## clean GaN(000-1) surface with gallium adatoms in a (2×2) arrangement, neutral As atom on N's site, 1.05 nm² supercell
r2SCAN+rVV10 results
Bader charge of the As atom (in the top atomic layer (a site that bears an adatom)): -0.85 e
Bader charge of the As atom (in the top atomic layer (a threefold site)): -0.73 e
Bader charge of As in the third atomic layer: -0.99 e
arsenic Bader charge, fifth atomic layer: -1.01 e

## clean InN(0001) surface with indium adatoms in a (2×2) arrangement, neutral As atom on N's site, 1.30 nm² supercell
r2SCAN+rVV10 results
Bader charge of the As atom in the second atomic layer: -0.85 e
Bader charge of As in the sixth atomic layer: -1.02 e

## sapphire (Al2O3), As at the O position
DFT-r2SCAN results
Bader charge of the As atom in charge state +4: 1.09 e
Bader charge of the As atom in charge state +3: 0.44 e